Simulation summary

Crystal; Space group; Case; Functional; Remark; Result
NH2- and NH-covered beta-phase Si3N4(0001) (6.0 and 6.0 per nm², respectively); -; "C atom (in C6H16HfN2; bonded to 3 H and N; one of 2 alike) of the adsorbed product of the step N-H* + N-Hf(NEtMe)3* → (N)2Hf(NEtMe)2* + HNEtMe (earlier: Hf(NEtMe)4 binds at N-H and loses NEtMe as HNEtMe), 0.67 nm⁻² coverage"; r²SCAN on r²SCAN+rVV10 geometries; the product may have lower forms; "C Bader charge (ground state) 0.36 e; Bader atomic charge q(C) in the core-hole final state, hole charge counted -0.76 e; increase in the adsorbate's Bader electron population with the core hole (an overestimate of the charge transfer) 0.15"
amorphous In-Ga-Zn-O (In:Ga:Zn = 2:1:2); -; "O atom (neighbours Zn at 2.00 Å (which has 4 O), Zn at 2.02 Å (4 O), In at 2.18 Å (5 O), In at 2.25 Å (6 O); 2.7 Å from the defect) at an O vacancy (charge 0; the missing O was bonded to 2 Ga and 1 Zn; nearest metals Ga at 1.4 Å, Ga at 1.7 Å, Zn at 2.0 Å, Zn at 3.0 Å and In at 3.2 Å), broadening width 1 eV, energies corrected to reproduce the experimental peak in ZnO"; LAK with a full core hole on r²SCAN geometries; "such values missed their lab check; a learned potential made the glass"; "O K-edge absorption onset at a cross section of 0.25 Mb 531.86 eV; absorption-weighted mean photon energy ⟨E⟩ at the O K edge from 528 to 548 eV 538.08 eV; O K-edge NEXAFS peak position (1st of 2) 533.5 eV; energy position of oxygen K-edge XANES peak 2 of 2 537.9 eV"
clean (100) surface of TiN; -; "reaction Mo(cht)(CO)3 → C10H7MoO3* + H* (by C-H scission, on the surface's metal atoms; Mo(cht)(CO)3 = tricarbonyl(cycloheptatriene)molybdenum) at a full inhibitor layer of butanal (bound by butanal → C4H7O* + ½ H2; 5.6 per nm²), 1.78 nm² of surface per supercell"; rev-vdW-DF2//r²SCAN+rVV10; "not checked against measurements; a product has no bond to the surface, and might desorb; its electronic state is in doubt"; ΔEr for forming the adsorbed products from the non-interacting reactants 2.04 eV
loss of one Cl atom from adsorbed IrCl(CO)3 to the Ir(111) surface, leaving Ir(CO)3* and Cl*; -; -; r²SCAN+rVV10//rev-vdW-DF2; "the same calculation in rev-vdW-DF2 missed its lab check; it probably has a faster way to split"; "energy barrier for the surface reaction from the adsorbed initial state 0.19 eV; transition-state energy referenced to the vapour-phase reactant -3.76 eV"
amorphous InGaZnO4 with a surface OH concentration of 6.9 per nm²; -; reaction O-H* + ZnEt2 → O-ZnEt* + C2H6 (first ligand exchange), slab model with a 1.16 nm² lateral cell; transition-state theory on r²SCAN+rVV10; "this method missed its lab check on barriers; one patch of a glass that a learned potential made"; "log10(k/s⁻¹) from the adsorbed state at 100 °C 6.7; log10(k/s⁻¹) from the adsorbed state at 200 °C 8.0; log10(k/s⁻¹) from the adsorbed state at 300 °C 8.8; log10(k/s⁻¹) from the adsorbed state at 400 °C 9.4"
wz-AlN with In on 25% of all cation sites, added plane by plane to adjacent (0001) layers; -; no applied stress, Al36In12N48 supercell, polarization reversed uniformly by way of the layered hexagonal phase; DFT-LDA; not checked against measurements; "switching barrier Eb 354.3 meV per formula unit; end-point energy difference of the switching path (final minus initial) at fixed dopant arrangement 0.3 meV per formula unit; Ps along c (ΔP/2) 134.1 μC/cm²"
HfO2:Al (Pca2₁, 6.25% cation-site substitution, 1.56% of O sites vacant for charge balance); -; biaxially strained (+2%) (111) film, single Hf30Al2O63 SQS, coherent polarization reversal by exchange of the polar and nonpolar spacer layers; r²SCAN+rVV10; "this method missed its lab check; another path to the same state is lower; real films switch at far lower fields"; "Ec,int from the path's maximum slope, forward direction 12.6 MV/cm; intrinsic coercive field from the maximum slope of the switching path, backward 7.1 MV/cm"
trigonal Ta2N; P-31m, #162; Mo incorporated on the Ta sublattice; RPBE on r²SCAN geometries; not checked against measurements; heat of solution of molybdenum (references: bulk Mo and bulk Ta) 0.95 eV
3-atom Cu cluster on bare Si0.5Ge0.5(100), with buckled dimers (p(2×2)); -; lowest total energy among the structures sampled, no cluster-surface reaction; GGA-PBEsol; "the same calculation in r2SCAN+rVV10 missed its lab check; an atom lies within the surface; may include a change of the surface itself"; detachment energy of one atom to an isolated adatom 0.57 eV
Al on Ga's site with added H near the interface of amorphous SiO2 on amorphous InGaZnO4; -; 2.6 Å into the amorphous InGaZnO4 from interface 1; r²SCAN; "one site in one model; this method missed its lab check"; "r(O-H) at charge +1 1.007 Å; harmonic O-H stretch frequency at charge +1 2891 1/cm; anharmonic O-H stretch wavenumber, charge state +1 2393 1/cm; harmonic O–D stretching frequency, charge state +1 2105 1/cm; anharmonic O-D stretching frequency, charge state +1 1855 1/cm"
a single Ru adatom on Mo(110) under 1.5% of biaxial tension; -; -; GGA-PBEsol; the same calculation in r2SCAN+rVV10 missed its lab check on metal adatoms; Eb of the adatom relative to the free atom (negative = bound) -7.240 eV
Si(OH)2F–OSiH3 + H3O⁺(aq) (Si–O acid hydrolysis, SiO2 cluster model); -; 1 further explicit water, etchant at 1 mol/L, associative path; PBE0-D3(BJ)/SMD//B3LYP-D4; "this method missed its lab check; a structure keeps a stray imaginary mode; with so few waters the separated reactants lie too high, so the etchant seems too reactive"; Gibbs energy of the Si–O cleavage/H-transfer transition state TS2 at 25 °C relative to the reactants at infinite separation 84.8 kJ mol⁻¹
otherwise H-terminated In0.25Ga0.75N(0001); -; reaction CH3* + H* → CH4(g) (recombinative desorption) at two neighbouring top atoms (Ga-CH3 and Ga-H), three out of four top-layer atoms carry H, 1.11 nm² simulation cell; r²SCAN+rVV10; one random arrangement of the alloy; "change in activation barrier due to zero-point energy -0.08 eV; zero-point vibrational contribution to the energy of reaction to the separated products 0.00 eV"
rock salt Ga0.75Sc0.25N with B on 12.5% of the cation sites; -; stress-free, one quasi-random Ga30Sc12B6N48 cell; r²SCAN+rVV10; -; "Ga effective coordination number 5.2; average first-shell bond length of Ga 2.086 Å; Sc effective coordination number 5.7; average first-shell bond length of Sc 2.200 Å; B effective coordination number 2.8; average first-shell bond length of B 1.463 Å"
monoclinic (P21/c) HfO2 with Sn on 3.12% of the cation sites and uncompensated vacancies on 3.12% of the O sites; -; stress-free, one quasi-random Hf31SnO62 cell; r²SCAN+rVV10; not checked against measurements; energy difference from the polar Pca2_1 phase, E − E(Pca2_1) -48.3 meV per formula unit
free-standing (-111) slab of monoclinic (P21/c) Hf0.5Zr0.5O2 with 6 cation layers; -; ordering: alternating Hf/Zr planes, cell: 2×1, adsorbates: none; one-shot HSE06 on r²SCAN+rVV10 orbitals and geometries; not checked against measurements; "γ_surf (mean of both faces) 1.08 J m⁻²; relative energy with the bulk monoclinic (P21/c) phase set to zero 247.4 meV per cation"